Computed values

At the DFT-HSE06 level, Sn3InGe11C3 (P1) (far pair) (remark: doubtful: it includes the strain energy of another functional's geometry) shows a defect pairing energy (negative when pairing is favourable) of -1.129 eV.